First-principles data

crystal  space group  case  theory  remark  result
amorphous SiO$_{2}$ surface with a Si-CH$_{3}$ density of 4.1 nm⁻²  -  reaction C-H* + RuO4 → C-(RuO4·H)*, 1.45 nm² periodic slab model  rev-vdW-DF2//r2SCAN+rVV10  not checked against measurements; may include the release of crowding strain; one patch of a glass that a learned potential made; the slab may have a lower form  annealed-surface reaction energy, separated reactants to adsorbed products -0.81 eV
clean copper (111) surface  -  reaction Cu(hfac)2 → Cu(hfac)* + hfac* (Cu(hfac)2 = bis(hexafluoroacetylacetonato)copper), 10 Pa gas pressure, 1.48 nm² cell  transition-state theory on r2SCAN+rVV10  this method missed its lab check on sticking probabilities; a lower, reacted state exists; the adsorbed molecule has a nearly broken bond  Arrhenius activation energy of the surface reaction starting from the adsorbed state at 250 °C 0.06 eV; log10 of the pre-exponential factor for the reaction from the adsorbed state in s⁻¹ at 250 °C 11.8; log10 of the first-order rate constant for reaction of the adsorbed species, in s⁻¹, at 250 °C 11.2; log10 of the forward turnover frequency in s⁻¹ at 250 °C, neglecting the reverse reaction 4.0
otherwise H-terminated Si(001)-(2×1) with rebonded SB steps  -  reaction SnCl4(g) → SnCl3* + Cl* (dissociative adsorption) at two neighbouring rebonded atoms at a step's foot (bare Si and bare Si), 4.73 nm² simulation cell  r2SCAN+rVV10  this method missed its lab check on barriers; no saddle was found  activation energy from the start of the reaction path 0.00 eV
non-defect Zn-O bond near the interface of a-In$_{3}$GaZn$_{2}$O$_{8}$ covered by a-HfO$_{2}$  -  0.9 Å into the amorphous HfO2 from interface 1, total charge 0, reaction: Zn-O + H2 → Zn-H + H-O  r2SCAN+rVV10 + transition-state theory with a kT/h prefactor  one path at one site in one model; the bonds that change differ from those named; not checked against measurements  log10 k$_{f}$ (k$_{f}$ in s⁻¹, ZPE-corrected) at 125 °C 0.9; log10 k$_{f}$ (k$_{f}$ in s⁻¹, ZPE-corrected) at 400 °C 6.1; log10 of the ZPE-corrected reverse rate constant in s⁻¹ at 125 °C 4.5; log10 of the ZPE-corrected reverse rate constant in s⁻¹ at 400 °C 8.1
gas-phase dissociative ionization e⁻ + Mo(tBu)Cl5 → MoCl5 + tBu⁺ + 2 e⁻  -  -  ωB97M-V//ωB97X-D3(BJ)  not checked against measurements; the neutral has a lower form  thermodynamic energy threshold E$_{thr}$ at 0 K 6.68 eV
amorphous InGaZnO4  -  O atom (bonded to 2 In and 1 Ga; to 1 In and 2 Ga without the defect; 2.09 Å from the defect) at an O vacancy (charge +2; the missing O was bonded to 1 In and 2 Ga; nearest metals In at 2.1 Å, Ga at 2.6 Å, Ga at 2.7 Å, Ga at 2.8 Å and Zn at 3.0 Å)  DFT (r2SCAN)  not checked against measurements; a learned potential made the glass; includes a lasting rearrangement of the glass; without the cell's charged background, about 0.2 eV higher per unit of positive charge; with the core hole its sign may differ  initial-state O 1s core-level shift (CLS) from the mean O binding energy in the defect-free film 0.04 eV; initial-state O 1s core-level binding energy shift relative to the same atom in the defect-free structure -0.38 eV
gas-phase reaction CoCp(CO)2 + Si(OH)(NH2)3 → Co(OSi(NH2)3)(CO)2 + CpH  -  second reactant: a molecular model of a silanol on nitride; surface modeled: silicon nitride  PBE0-D3(BJ)//ωB97X-D3(BJ)  not checked against measurements; the saddle lies below the separated products; another of the model's groups binds in the highest saddle, which may lie too low  activation enthalpy ΔH‡ at 298 K for the triplet pathway from isolated reactants 73.4 kJ mol⁻¹
Pca2_1 HfO$_{2}$ (001) slab in vacuum (6 cation layers)  -  bulk P ∥ c, 1×2 cell, 1 × [OH⁻(ads) on the +P face, H⁺(ads) on the −P face] per 52 Å² cell  LDA on r2SCAN+rVV10 geometries  not checked against measurements; includes the effect of the field from its faces' net charge; rough, as the bare film leaves this phase  reaction energy ΔE per +/− charge pair deposited on the surfaces of the adsorbate-free slab, with H$_{2}$O as reactant (negative if downhill) -0.423 eV
clean Si0.75Ge0.25(001)-2×1, strained to the lattice of Si (−1.0%)  -  reaction C (adatom) + Si (top layer) → C (top layer) + Si (adatom) (an adatom's exchange into the top layer), 2.36 nm² cell  transition-state theory on r2SCAN+rVV10  not checked against measurements; one random arrangement of the alloy  lg(k/s⁻¹) at 400 °C 5.3; lg(k/s⁻¹) at 600 °C 7.1; lg(k/s⁻¹) at 800 °C 8.2; lg(k/s⁻¹) at 1000 °C 9.0
dissociation of adsorbed SiF into adsorbed F and Si on Si-terminated tetragonal MoSi$_{2}$(112)  -  -  optB88-vdW//rev-vdW-DF2  not checked against measurements; the surface itself rearranges  ΔE$_{rxn}$ (species adsorbed separately) -0.64 eV
intermetallic IrAl  Pm$\bar{3}$m  iridium atoms randomly occupying aluminum lattice sites, 6% of Al sites, equivalent to 2.8 per 100 total lattice sites, no thermal vibrations, isotropic average  r2SCAN + Kubo-Greenwood on PBEsol geometries  not checked against measurements; spin-orbit coupling, which is left out, would probably raise it; a cell changed shape, which a film might not allow  residual (zero-temperature) resistivity 128 μΩ-cm; specific residual resistivity of the defects ρ$_{0}$/c 45 μΩ cm per % of sites
zinc-blende CdS  F-43m  interstitial Cr  hybrid DFT (HSE06)  a lower state may be missing; less sure for a partly filled d or f shell; a charge may not be stable; this method missed its lab check  (3+/2+) charge transition level above the VBM 0.01 eV; (3+/2+) charge transition level below the CBM 2.10 eV
gaseous Ru(PhEt)(cod)  -  name: (1,5-cyclooctadiene)(ethylbenzene)ruthenium  PBE0-D3(BJ)//ωB97X-D3(BJ)  not checked against measurements  ionisation energy (vertical) 6.57 eV; adiabatic ionization energy (AIE) 6.02 eV
OH-terminated amorphous Al$_{2}$O$_{3}$ (7.2 OH nm⁻²)  -  reaction O-H* + AlMe3 → O-AlMe2* + CH4 (AlMe3 = trimethylaluminium) at a full inhibitor layer of (dimethylamino)trimethylsilane (bound by SiMe3(NMe2) + H* → SiC3H9* + C2H7N; 2.7 per nm²), 1.11 nm² periodic slab model  HSE06-D3(BJ)//r2SCAN+rVV10  not checked against measurements; one patch of a glass that a learned potential made; the slab has a lower form  ΔE‡ relative to the separated reactants -0.28 eV; ΔE‡ (from the adsorbed state) 0.57 eV; TS energy on the inhibited surface relative to that on the uninhibited surface, each at its best site 1.16 eV; E(adsorbed products) − E(separated reactants) -2.41 eV; overall reaction energy, separated reactants to separated products -2.25 eV
adsorbate-free Rh(111)  -  reaction SiH2Cl2 → SiH2Cl* + Cl* (dissociative adsorption), 0.99 nm² simulation cell  r2SCAN+rVV10  not checked against measurements; other bonds change too; r2SCAN+rVV10's magnetism here may be an artefact  product energy referenced to the separated reactants -3.16 eV
W (tungsten)  Im$\bar{3}$m  B in an interstitial position, B at the most stable site, with 6 W neighbors, α-rhombohedral boron reference  r2SCAN+rVV10 on rescaled r2SCAN geometries  the same calculation in r2SCAN missed its lab check on heats of solution  heat of solution without zero-point correction 2.28 eV
the gas-phase dissociative ionization e⁻ + TeOCl → TeO + Cl⁺ + 2 e⁻  -  -  B2GP-PLYP-D3(BJ)//ωB97X-D3(BJ)  not checked against measurements  thermodynamic energy threshold E$_{thr}$ at 0 K 15.28 eV
gas-phase dissociation BMe(NMe3) → B(NMe3) + CH3  -  -  ωB97M-V//ωB97X-D3(BJ)  not checked against measurements  energy required to break the bond at T = 0 K 3.65 eV
amorphous LaAlO3  -  reaction La-O + NH3 → La-NH2 + H-O of one molecule with one La-O bond, at one 2.37 Å bond picked for a low product, with the attacked La bonded to 6 O, and the leaving O to 4 La at angles of 96°, 115° and 138° to the bond  r2SCAN on r2SCAN+rVV10 geometries  barely checked against measurements; a learned potential made the glass; other bonds change too; probably about 0.2 eV too low, to judge by coupled cluster on molecules; the search is unsure in glasses with a metal; the attacked bond doesn't fully break  energy of the transition state with respect to the separated reactants (free molecule and glass) 1.18 eV
β-Si$_{3}$N$_{4}$(0001), surface coverage 6.0 NH$_{2}$ nm⁻² and 6.0 NH nm⁻²  -  reaction Hf-N-H* + AlCl3 → Hf-N-AlCl2* + HCl (next cycle's ligand exchange; following N-H* + HfCl4 → N-HfCl3* + HCl and then N-HfCl3* + NH3 → N-HfCl2(NH2)* + HCl and then N-HfCl2(NH2)* + NH3 → N-HfCl(NH2)2* + HCl and then N-HfCl(NH2)2* + NH3 → N-Hf(NH2)3* + HCl; the grafted Hf is bonded to one N and two NH2 of the surface), 1.50 nm² simulation cell  r2SCAN+rVV10  -  Al–N distance for the bond formed in the reaction, in the product 1.81 angstrom
NiCp adsorbed on Al/Ni-terminated NiAl(110) precovered with 3.2 I per nm²  -  0.94 nm² cell  r2SCAN+rVV10//rev-vdW-DF2  the same calculation in rev-vdW-DF2 missed its lab check on clean surfaces  formation energy referenced to solid Ni and gas-phase CH$_{4}$ and H$_{2}$ 5.48 eV; change in adsorbate binding energy from the clean surface (positive = weakened, negative = strengthened) -0.14 eV
reaction Ru(acac)2(CO)2* → Ru(CH3C(O)CHC(CH2)O)(acac)(CO)2* + H* on Ru(0001) precovered with 15.7 Si per nm²  -  1.59 nm² cell, acac: acetylacetonate  optB88-vdW//rev-vdW-DF2  this method puts whole depositions too far uphill; an adsorbed state may be short-lived; the search may have missed a lower arrangement of the layer  ΔE$_{rxn}$ (species adsorbed separately) -2.11 eV
H$_{2}$SO$_{4}$-assisted hydrolysis of the Si–O bond in the SiO$_{2}$ cluster model Si(OH)$_{3}$-OSi(OH)$_{3}$ in aqueous solution  -  3 additional explicit water molecules, 1 M preassociated etchant, associative pathway  ωB97M-V/C-PCM//B3LYP-D4  this method missed its lab check  maximum Gibbs energy rise from the reactants or any minimum to a later transition state at 25 °C 64.9 kJ mol⁻¹; log10 of the reaction rate per bond in 1/s from the Eyring equation at 25 °C with the preassociated etchant complex at 1 M 1.4
reaction CuHCl(g) + e⁻ → CuCl⁺(g) + H⁻(g) + e⁻  -  -  CCSD(T)//ωB97X-D3(BJ)  not checked against measurements  thermodynamic energy threshold E$_{thr}$ at 0 K 10.80 eV
clean (100)-oriented TiN surface  -  surface Ti atom (bonded to 5 N, and to O of the adsorbate; 0.1 Å below the adsorbate-free surface's top heavy atom) beside intact adsorbed acetic acid, 0.86 nm⁻² coverage  r2SCAN ΔSCF on r2SCAN+rVV10 geometries  its lab check passed, but had no case like this  ΔE$_{B}$(Ti 2p3/2) relative to the substrate line 0.19 eV; Ti 2p3/2 initial-state shift vs. the substrate line 0.31 eV; final-state component of the Ti 2p3/2 CLS (referenced to the substrate line) -0.12 eV
polar orthorhombic (Pca21) HfO2 with uncompensated vacancies on 1.56% of the O sites  -  (001) film at -2% biaxial strain, Hf32O63 cell, single domain, axis 1 the long one and 3 along the polarization as counted from fluorite  DFT-PBEsol  not checked against measurements  elastic modulus C11 454 GPa; elastic modulus C22 401 GPa; elastic modulus C33 409 GPa; elastic modulus C23 148 GPa; elastic modulus C13 144 GPa; elastic modulus C12 201 GPa
amorphous Hf2Si2O5N2  -  reaction Hf-N + H2O → Hf-OH + H-N of one molecule with one Hf-N bond, at one 2.12 Å bond picked as typical, with the attacked Hf bonded to 3 O and 2 N, and the leaving N to 1 Si and 2 Hf at angles of 99° and 135° to the bond  r2SCAN+rVV10  a learned potential made the glass  ZPE(pre-reaction complex) − ZPE(free molecule) − ZPE(empty glass) 0.14 eV
*CH$_{3}$N(C)CH$_{2}$CH$_{2}$N(C)CH$_{3}$ → *CH$_{3}$N(C)CH$_{2}$CH$_{2}$N(C)CH$_{2}$ + *H on the Al/Co-terminated CoAl(110) facet  -  -  RPBE//rev-vdW-DF2  -  energy barrier for the surface reaction from the adsorbed initial state 1.51 eV
180° domain wall on the (100) plane of Pca2_1 ZrO$_{2}$  -  biaxially strained by -1% across the polar direction, tetragonal pattern kept, polar layers in register  DFT (r2SCAN)  not checked against measurements  γ$_{DW}$ 210.9 mJ/m²; coherent domain-wall motion barrier per step, with O kept in its cation tetrahedron 59.4 mJ/m²; change in polarization across the wall, with oxygen staying in its cation tetrahedron 110.6 μC/cm²
Ti in place of Hf at the 180° domain wall on (100) in polar orthorhombic (Pca21) Hf0.5Zr0.5O2  -  with the tetragonal pattern reversed and the polar layers in register, cations ordered in planes that alternate along c, charge 0, defect at (0, 0, 0) of the non-polar parent's cell, one defect per 51 Å² of wall, wall moving with oxygen crossing the cation plane  r2SCAN+rVV10  not checked against measurements; the wall slides freely from some places  overall DW propagation barrier across the defect site (easier direction) 0.233 eV; overall DW propagation barrier across the defect site (harder direction) 0.250 eV
an O vacancy near the interface of amorphous Al2O3 on bixbyite In2O3(001)  -  5.2 Å into the amorphous Al2O3 from interface 1, total charge +2, reaction: H in the O vacancy + H on a nearby anion → the vacancy + H2  r2SCAN + transition-state theory with a kT/h prefactor  one path at one site in one model; not checked against measurements  log10 k$_{f}$ (k$_{f}$ in s⁻¹, ZPE-corrected) at 125 °C 6.6; log10 k$_{f}$ (k$_{f}$ in s⁻¹, ZPE-corrected) at 400 °C 9.4; log10 of the ZPE-corrected reverse rate constant in s⁻¹ at 125 °C 9.6; log10 of the ZPE-corrected reverse rate constant in s⁻¹ at 400 °C 11.2
non-crystalline In–Ga–Zn oxide with [In]:[Ga]:[Zn] = 5:1:6  -  In atom (bonded to 4 O; 3.89 Å from the defect) at an O vacancy (charge +2; the missing O was bonded to 2 In and 1 Ga; nearest metals In at 2.2 Å, Ga at 2.5 Å, Zn at 3.2 Å, Zn at 3.3 Å and In at 3.3 Å)  DFT (r2SCAN)  such values missed their lab check, which had only other elements; a learned potential made the glass; includes a lasting rearrangement of the glass; the sign means little, as η is near 1  ¹¹⁵In quadrupole coupling C_Q (eQV_zz/h) -184 MHz; electric field gradient asymmetry parameter 0.93